Calculated properties

We ran DFT-r2SCAN on Al–Re vacancy pair in Al6Re [Cmcm] (remark: this method missed its lab check on diffusion in compounds; may depend on the cell's size; uses lower magnetic states in which it wasn't relaxed) and found that its effective E_f of the defect in stoichiometric material at 300 °C is 1.92 eV.

When an unsupported w-AlN(0001) film (P6_3mc, 3 cation layers) (bare, faces named by its polarization as cut) is calculated with r2SCAN+rVV10 (remark: not checked against measurements; the film left that phase as it relaxed, and what it became depends on the search), the mean bond length in cation plane 1 from the P+ surface is 1.811 Å, the mean bond length in cation plane 2 from the P+ surface is 1.811 Å and the mean bond length in cation plane 3 from the P+ surface is 1.811 Å.

When a surface Ti atom (bonded to 5 N, and to O of the adsorbate; 0.1 Å below the adsorbate-free surface's top heavy atom; one of 2 alike) beside reacted hexafluoroacetylacetone (enol) (split into C5H2F5O2 (on Ti) and F (on Ti)) on pristine TiN (100) facet (adsorbed at a surface density of 0.86 × 10¹⁴ per cm²) is calculated with PBEsol ΔSCF on r2SCAN+rVV10 geometries (remark: its lab check passed, but had no case like this; its calibration, in a metal, may not carry over; other products may be lower), the Ti 2p3/2 core-level binding energy (CLBE, Fermi-level reference, aligned to one measured peak) is 454.90 eV.

When gaseous AuMe(SMe2) is calculated with PBE0-D3(BJ), the Au-C bond distance, center to ligand is 2.032 Å, the Au-S bond distance, center to ligand is 2.339 Å, the intrinsic atomic orbital (IAO) charge of the central Au atom is 0.19 e and the Bader charge of the central Au atom is 0.01 e.

We ran r2SCAN on r2SCAN+rVV10 geometries on an O atom (bonded to H and O, and to Hf of the surface; donating an H bond to O) of intact adsorbed H2O2 on amorphous HfO2 with 6.7 OH per nm² (coverage 0.84 per nm²) (remark: one small patch, and a learned potential made the glass) and found that its ground-state q_Bader(O) is -0.72 e.

When hafnium substituting for titanium (Hf_Ti) in antiferrodistortive SrTiO3 (charge state 0) is calculated with DFT-r2SCAN, the ⟨q_Bader⟩ over 6 O atoms at 2.0 Å from the defect centre is -1.33 e, the ⟨q_Bader⟩ over 8 Sr atoms at 3.4 Å from the defect centre is 1.62 e, the net Bader charge of one titanium atom located 3.9 Å from the centre of the defect is 2.30 e and the net Bader charge of one titanium atom located 4.0 Å from the centre of the defect is 2.30 e.

We ran r2SCAN+rVV10//rev-vdW-DF2 on Nb4C3 [Pm-3m] (remark: not checked against measurements; has imaginary modes) and found that its free energy of formation at 200 °C from harmonic phonons is -0.541 eV atom⁻¹, its free energy of formation at 300 °C from harmonic phonons is -0.542 eV atom⁻¹ and its free energy of formation at 400 °C from harmonic phonons is -0.542 eV atom⁻¹.

We ran r2SCAN+SOC on PdAl2 [Fm-3m] (r2SCAN structure) and found that its average Fermi velocity is 11.6 ×10⁵ m/s.

When the etch step (*Si)SiCl3 + HCl(g) → *SiH + SiCl4(g) (HCl breaking the last Si-Si back bond; once the site has reacted with 2 HCl) on dimer-reconstructed Si(100)-(2×1) surface with each dimer atom capped by one Cl (cell area 1.18 nm²) is calculated with r2SCAN+rVV10 (remark: not checked against measurements; includes the strain of a crowded layer), the adsorption energy before reaction (negative if bound) is -0.17 eV.

We ran DFT-r2SCAN on an O atom (bonded to 3 Ga; 3.59 Å from the defect) at an O vacancy holding two H (charge 0; as two H on metals; the missing O was bonded to 1 In, 1 Ga and 2 Zn; nearest metals Zn at 1.7 Å, Ga at 1.9 Å, Zn at 2.3 Å, In at 2.4 Å and Zn at 3.5 Å) in amorphous In-Ga-Zn oxide (In:Ga:Zn = 1:3:2) (remark: not checked against measurements; a learned potential made the glass; with the core hole its sign may differ) and found that its initial-state O 1s core-level binding energy shift relative to the O average in the defect-free film is 0.78 eV and its initial-state O 1s core-level binding energy shift relative to the same atom in the defect-free structure is 0.03 eV.

We ran r2SCAN-D4//PBE0-D3(BJ) on the gas-phase reaction Zn(iBu)Cl → ZnCl + iBu (remark: the same calculation in ωB97M-V missed its lab check) and found that its bond dissociation energy at 298 K (as an enthalpy) is 279.7 kJ mol⁻¹.

We ran HSE06 ΔSCF on r2SCAN+rVV10 geometries on a-InGaZnO4 (6.9 OH/nm²) (remark: its lab check passed, but had no case like this; one small patch, and a learned potential made the glass; the surface is metastable, as it has a lower form) and found that its interior O 1s BE (depth ≈ 5 Å, vs. E_vac, one-point calibration to experiment) is 534.54 eV.

We ran DFT-HSE06 on the O-on-N defect at an inner N position in a single layer of WSi2N4 in vacuum (remark: such sites, shapes and spins missed their lab check) and found that its total spin magnetization for charge state -1 is 0.0 μB, its nearest-neighbour O–W distance in charge state -1 is 2.03 Å and its Bader charge of the O atom in charge state -1 is -1.15 e.

When the initial uptake of bis(ethylcyclopentadienyl)ruthenium after the inhibitor trimethoxy(propyl)silane (100 Pa; a layer with a one-molecule gap in each cell wherever it stays) on amorphous WO3 with 4.1 OH per nm² (a model of tungsten's native oxide) versus methylated amorphous SiO2 (a model of SiOCH), with 2.8 Si-CH3 and 1.4 OH per nm² (precursor at 10 Pa) is calculated with transition-state theory on r2SCAN+rVV10 (no better than guessing on published processes) (remark: this method missed its lab check on sticking probabilities; first steps on ideal surfaces, not a film's selectivity; one patch of a glass that a learned potential made; the limits are for a further step that takes 1 s or no time; the slab may have a lower form; this approach missed its lab check on selectivity; uptake on SiOCH may be too high; uptake on oxidised W is rough), the lower limit of log10 of the uptake rate on oxidised W over that on SiOCH at 150 °C is 7.8 and the log10(rox-W/r_SiOCH) upper bound (150 °C) is 11.7.

When dissociation of adsorbed H2 into 2 adsorbed H atoms on Ir(111) at a F precoverage of 7.8 nm⁻² (A = 1.03 nm²) is calculated with rev-vdW-DF2 (remark: not checked against measurements; an adsorbed state may be short-lived), the ΔE of reaction with adsorbates at infinite separation is -0.21 eV.

When the gas-phase dissociative electron attachment e⁻ + ZrH2F → ZrHF⁻ + H is calculated with r2SCAN-D4//ωB97X-D3(BJ) (remark: not checked against measurements), the Eth (thermochemical, 0 K) is 2.30 eV.

When the silver–vacancy pair (Ag_Ru–V_Ru) in Ru (in the energetically most favorable arrangement on its migration route) is calculated with RPBE (remark: a rival form or path lies close; the same calculation in PBEsol missed its lab check), the lowest principal elastic dipole moment (positive sign: defect expands the lattice) is -2.1 eV, the median of the three elastic dipole tensor eigenvalues (positive when the crystal tends to expand) is -1.5 eV and the largest principal value of the elastic dipole tensor (positive for lattice expansion) is 1.8 eV.

When Al at the Σ27 (115)[1-10] symmetric tilt grain boundary in fcc Cu (substituting for Cu, 1.0 solute atoms per nm²) is calculated with PBEsol + Landauer transport (remark: the same calculation in r2SCAN missed its lab check on pure metals' clean boundaries; may depend on the cell's size; may not be converged; the boundary changed form in its last relaxation), the increase in resistance-area product over the clean boundary is 0.011 fΩ m², the area-normalized resistance is 0.132 fΩ m², the electron reflection coefficient R (mean) is 13.0 % and the Landauer conductance per unit cross-sectional area is 0.9851 ×10¹⁵ S/m².

When the gas-phase reaction Ti(OMe)3(OiPr) → Ti(OH)(OMe)3 + propene is calculated with transition-state theory on ωB97M-V//PBE0-D3(BJ) (remark: not checked against measurements), the log10 of the high-pressure-limit rate constant in s⁻¹ at 200 °C is -14.1, the log10 of the high-pressure-limit rate constant in s⁻¹ at 300 °C is -9.3 and the log10 of the high-pressure-limit rate constant in s⁻¹ at 400 °C is -5.9.

When beryllium substituting for boron (Be_B) in zinc-blende BP [F-43m] (μi = μi(pure element) for every species) is calculated with r2SCAN with HSE06 band edges (remark: not checked against measurements), the midgap formation energy is 1.02 eV and the q minimizing the formation energy E_f(q) at EF = Eg/2 above the VBM is -1 e.

We ran B2GP-PLYP-D3(BJ)//ωB97X-D3(BJ) on the gas-phase dissociative electron attachment e⁻ + HfCp(OMe)2 → Hf(OMe)2⁻ + Cp (remark: not checked against measurements) and found that its Eth (thermochemical, 0 K) is 4.13 eV.

We ran r2SCAN-D4//ωB97X-D3(BJ) on the gas-phase dissociative ionization e⁻ + RhOBr → RhO⁺ + Br + 2 e⁻ (remark: not checked against measurements) and found that its Eth (thermochemical, 0 K) is 11.86 eV.

When the isolated neutral Mn–Ga diatomic system (unrestricted formalism, lowest electronic state obtained) is calculated with scalar-relativistic r2SCAN, the number of spin-up minus spin-down electrons with the atoms 1.2 Å apart is 2 and the number of spin-up minus spin-down electrons with the atoms 1.3 Å apart is 4.

We ran r2SCAN+rVV10 on bixbyite-type Y2O3(111) with 3.1 HF per nm² adsorbed on the clean surface (cell area 1.94 nm²) and found that its mean QTAIM (Bader) atomic charge of added F bonded to 2 Y is -0.85 e and its mean length of the F-Y bonds formed by added F with Y coordination number 2 is 2.327 Å.